r²SCAN+rVV10 gives the band of the Si-O stretch of OH bonded to Si (mixed with the bend of OH bonded to Si; motion of the slab's own bonds; 5 modes per cell) at the reacting site before the step O-H* + SiH2I2 → O-SiH2I* + HI on α-cristobalite SiO2(101) slab bearing 4.9 single silanols (≡Si-OH) per square nanometer of surface (1.6 nm² supercell) (remark: not checked against measurements) an IR band intensity per simulation cell (electric field along the surface normal) of 370 km/mol.